DFT results

| crystal | space group | case | functional | remark | result |
|---|---|---|---|---|---|
| HfSnS4 | P2_1 | (100) face, 18.6 Å film | HSE06@PBE | - | ionization energy 7.00 eV |
| ZrCuSiP | P4/nmm | (100) surface, 7.1 Å film | PET-OMat-S (machine-learned potential) | - | surface energy 1.72 J/m2 |
| ε-Ag3Sn | Pmmn | (100) face, 9.8 Å film | PBE | - | surface energy 0.54 J/m2 |
| Ti2CdPb | Pmmm | In substituting for Cd, 1 in 8 | LDA | - | density of states within about 0.4 eV of the Fermi level 0.943 states/eV per atom |
| WMoSeTe3 | P3m1 | neutral Se-on-Mo antisite, 24-atom cell, from the pure elements | PBE | doubtful: it includes the strain energy of another functional's geometry | formation energy 4.13 eV |
| Hf2TiSnO8 | P2 | - | PBE | - | volume 13.7 Å³/atom |
| ordered Sn0.5Ge0.5O2 | P2_1/c | (010) face, 9.3 Å film | PW91 | doubtful: it includes the strain energy of another functional's geometry | surface energy 0.90 J/m2 |
| HP3-SiS2 | - | neutral Si vacancy, 30-atom cell | PBE | - | mean outward shift of the defect site's first shell of neighbours -0.491 Å; largest shift of a host atom 0.889 Å |